LAK on r2SCAN geometries predicts that an O atom (bonded to 1 Ga and 3 Zn at 1.87 to 2.00 Å) in amorphous indium gallium zinc oxide with an atomic ratio of In:Ga:Zn = 1:1:4 (defect-free, melt-quenched sample 5) (remark: such values missed their lab check; a learned potential made the glass) has a ¹⁷O QCC (C_Q) of 2.05 MHz.
LAK on r2SCAN geometries gives an O atom (bonded to 3 In; 4.00 Å from the defect) at interstitial H (charge -1; as H on metal; nearest metals Ga at 1.7 Å, In at 1.9 Å, Ga at 3.1 Å, Ga at 3.2 Å and In at 3.2 Å) in a-InGaO (In:Ga = 1:2) (remark: such values missed their lab check; a learned potential made the glass; usually not the lowest form at this charge; includes a lasting rearrangement of the glass) a ¹⁷O QCC (C_Q) of 3.01 MHz.
HSE06 on r2SCAN geometries predicts that an O atom (bonded to 2 In and 2 Zn; 3.85 Å from the defect) at interstitial H (charge +1; as a hydroxyl; nearest metals Zn at 2.4 Å, In at 2.6 Å, In at 2.7 Å, In at 2.7 Å and Zn at 3.0 Å) in a-InZnO (In:Zn = 2:1) (remark: such values missed their lab check; a learned potential made the glass; includes a lasting rearrangement of the glass) has a ¹⁷O QCC (C_Q) of -3.39 MHz.
LAK on r2SCAN geometries gives an O atom (neighbours Ga at 1.92 Å (which has 4 O), Ga at 2.00 Å (4 O), Zn at 2.06 Å (4 O), Zn at 2.26 Å (4 O); 2.39 Å from the defect) at an O vacancy (charge +2; the missing O was bonded to 1 Ga and 3 Zn; nearest metals Ga at 2.0 Å, Zn at 2.1 Å, Zn at 2.7 Å, Zn at 2.8 Å and Ga at 3.4 Å) in amorphous indium gallium zinc oxide with an atomic ratio of In:Ga:Zn = 1:3:6 (remark: such values missed their lab check; a learned potential made the glass; the sign means little, as η is near 1) a ¹⁷O QCC (C_Q) of -2.31 MHz and an asymmetry ηQ of the quadrupole coupling tensor of 0.97.
LAK on r2SCAN geometries predicts that an O atom (bonded to 1 In and 2 Ga; 3.00 Å from the defect) at an O vacancy (charge 0; the missing O was bonded to 3 Ga; nearest metals Ga at 1.5 Å, Ga at 1.7 Å, Ga at 2.5 Å, Ga at 3.3 Å and Ga at 3.5 Å) in amorphous In-Ga-Zn oxide (In:Ga:Zn = 1:4:1) (remark: such values missed their lab check; a learned potential made the glass) has a ¹⁷O QCC (C_Q) of 4.95 MHz.
LAK on r2SCAN geometries gives an O atom (bonded to 3 In and 1 Zn at 2.09 to 2.20 Å) in amorphous indium gallium zinc oxide with an atomic ratio of In:Ga:Zn = 5:1:6 (defect-free, melt-quenched sample 7) (remark: such values missed their lab check; a learned potential made the glass) a ¹⁷O QCC (C_Q) of -2.88 MHz.
r2SCAN with semicore states gives an O atom (bonded to 1 Ga and 2 Zn at 1.82 to 1.95 Å) (the 3rd highest in coupling of 3 such) in amorphous Ga-Zn oxide (Ga:Zn = 1:1) (defect-free, quenched sample 5) (remark: such values missed their lab check; a learned potential made the glass) a ¹⁷O QCC (C_Q) of 3.97 MHz.
LAK on r2SCAN geometries gives an O atom (bonded to 3 In at 2.06 to 2.13 Å) in amorphous InGaZnO4 quenched at 3 K/ps (defect-free, melt-quenched sample 6) (remark: such values missed their lab check; a learned potential made the glass) a ¹⁷O QCC (C_Q) of 4.19 MHz.
LAK on r2SCAN geometries gives an O atom (bonded to 2 In and 2 Zn at 1.98 to 2.23 Å) in amorphous indium gallium zinc oxide with an atomic ratio of In:Ga:Zn = 2:1:3 (defect-free, melt-quenched sample 3) (remark: such values missed their lab check; a learned potential made the glass) a ¹⁷O QCC (C_Q) of -2.33 MHz.
LAK on r2SCAN geometries predicts that an O atom (bonded to 3 In and 1 Zn; 2.56 Å from the defect) at an O vacancy with one H 2.2 Å away (charge -1; as H on metal; the missing O was bonded to 4 In; the metals nearest to the vacant site are In at 1.8 Å, In at 2.0 Å, In at 2.4 Å, In at 2.6 Å and In at 3.7 Å) in amorphous indium gallium zinc oxide with an atomic ratio of In:Ga:Zn = 3:1:1 (remark: such values missed their lab check; a learned potential made the glass; it may ionize in a larger cell; metals trap two of the electrons, and in HSE06 such forms are almost never as stable as charge +1) has a ¹⁷O QCC (C_Q) of 2.32 MHz.
LAK on r2SCAN geometries predicts that an O atom (bonded to 2 In and 2 Zn; 2.87 Å from the defect) at an O vacancy holding one H (charge +1; as H on metal; the missing O was bonded to 4 Zn; nearest metals Zn at 1.9 Å, Zn at 1.9 Å, Zn at 2.4 Å, Zn at 3.1 Å and Zn at 3.2 Å) in a-InZnO (In:Zn = 1:2) (remark: such values missed their lab check; a learned potential made the glass) has a ¹⁷O QCC (C_Q) of -2.02 MHz.
LAK on r2SCAN geometries gives an O atom (bonded to 1 In, 1 Ga and 2 Zn; 2.86 Å from the defect) at an O vacancy (charge +2; the missing O was bonded to 1 In and 2 Ga; nearest metals In at 2.2 Å, Ga at 2.4 Å, Ga at 2.8 Å, Ga at 2.9 Å and Zn at 3.0 Å) in amorphous In-Ga-Zn oxide (In:Ga:Zn = 1:3:2) (remark: such values missed their lab check; a learned potential made the glass) a ¹⁷O QCC (C_Q) of -2.24 MHz.